Computed values

Task: estimate the r2SCAN result for La6Mg5Bi in Cmmm.
Answer: unscreened plasma energy of free electrons 2.02 eV, least unscreened plasma energy over polarisations 1.89 eV, lowest plasmon 10.76 eV, plasmonic quality −ε1/ε2 at 633 nm 0.33, sunlight absorbed by an opaque piece 41 % and daylight through a 10 nm film 28 %

Task: estimate the r2SCAN result for orthorhombic Ga$_{2}$PtZr in Cmcm.
Answer: field gradient Vzz (Zr) -4.21 ×10²¹ V/m², field gradient's asymmetry (Zr) 0.60, quadrupole coupling size (Zr) 17.9 MHz, highest NQR line (Zr) 5.06 MHz, field gradient Vzz (Ga) 2.80 ×10²¹ V/m² and field gradient's asymmetry (Ga) 0.44